Formula & System & Theory & Remark & Common logarithm of the reaction frequency per free site in s⁻¹ at 25 °C, gas supplied at 1 Torr & Common logarithm of the reaction frequency per free site in s⁻¹ at 250 °C, gas supplied at 1 Torr & Common logarithm of the reaction frequency per free site in s⁻¹ at 600 °C, gas supplied at 1 Torr & Base-10 logarithm of the forward rate constant in s⁻¹ at 25 °C, with the adsorbed state as the initial state & Base-10 logarithm of the forward rate constant in s⁻¹ at 250 °C, with the adsorbed state as the initial state & Base-10 logarithm of the forward rate constant in s⁻¹ at 600 °C, with the adsorbed state as the initial state \\
\hline
α-cristobalite SiO$_2$(101) with a single-silanol density of 4.9 × 10^14 cm⁻² & etch step (*O)3Si(OH) + SF4(g) → (*O)3SiF + SF3(OH)(g) (SF4 replacing OH), 1.63 nm^2 surface supercell & transition-state theory on ωB97M-V//r2SCAN+rVV10 with a CCSD(T) cluster correction & r2SCAN+rVV10 missed its lab check on barriers & -12.4 & -7.0 & -3.9 & -8.3 & -0.1 & 4.2 \\
Si$_{0.5}$Ge$_{0.5}$(100)-(2×1) with its dimer atoms each bearing one F & etch step (*Ge)2GeF2 + HF(g) → (*Ge)GeF3 + *GeH (HF breaking the Ge-Ge back bond; once the site has reacted with 1 F2), 1.22 nm^2 surface supercell & transition-state theory on ωB97M-V//r2SCAN+rVV10 with a CCSD(T) cluster correction & r2SCAN+rVV10 missed its lab check on barriers; one random arrangement of the alloy & -25.2 & -13.1 & -6.6 & -23.1 & -7.7 & 0.4 \\